Sr2Ni2Ru2Si3Ge (C2), +0.75% biaxial strain in the (001) plane by DFT-PBEsol => lowest optical phonon at the zone centre (negative if imaginary) 109.4 cm⁻¹
D019 SnFe3 (P6_3/mmc, No. 194), +5.4% shear strain between [11-20] and [0001] by DFT-PBEsol => lowest optical phonon at the zone centre (negative if imaginary) 105.8 cm⁻¹
PdBaAs2 (Cmcm, No. 63) by DFT-r2SCAN => lowest optical phonon at the zone centre (negative if imaginary) 41.93 cm⁻¹
PdNb2 (I4/mcm, No. 140), -1.6% biaxial strain in the (001) plane by DFT-r2SCAN => lowest optical phonon at the zone centre (negative if imaginary) 78.75 cm⁻¹
GaAl2LaN4 (Pmm2, No. 25) by PET-MAD-S 1.6 (machine-learned potential) (remark: without LO-TO splitting) => top optical phonon 736 cm-1
GaAuTi (F-43m, No. 216) by DFT-PBEsol => mean electron mass 0.69 m_e
B3N2As (R32, No. 155) by TPSS => hole mass (harmonic mean over directions) 1.032 m_e
NaN3 (C2/m) by PET-OMat-S (machine-learned potential) => volume 15.1 Å³/atom
ordered K2NaAs0.5P0.5 (P-6m2, No. 187) by DFT (LDA) => hole mass (harmonic mean over directions) 0.815 m_e
Cu3Y2Si (R-3m, No. 166) by PET-OMat-S (machine-learned potential) => bulk modulus 90 GPa
V2TaN (C2/m, No. 12) by PBEsol+DMFT => largest lasting moment of a d shell in the paramagnet 0.160 μB, largest instantaneous moment of a d shell 1.804 μB, mass enhancement of the quasiparticles 1.247
In6N2P2SbAs (P1, No. 1) by PET-MAD-S 1.6 (machine-learned potential) => volume 23.4 Å³/atom
GaNaGeO4 (I-4, No. 82) by DFT-PBEsol => bulk modulus 48 GPa
V6CN2 (P-31m, No. 162) by DFT-PBEsol => bulk modulus 281 GPa
Be3Mg2STe4 (R3m, No. 160) by DFT-r2SCAN => volume 25.1 Å³/atom
Cd3SSe2 (Immm, No. 71) by DFT-r2SCAN => density 6.612 g/cm³, mean distance to the nearest neighbour 2.773 Å, lattice constant a 3.963 Å, lattice constant b 5.614 Å, lattice constant c 11.90 Å, mean distance from the Cd site to its 6 nearest neighbours 2.806 Å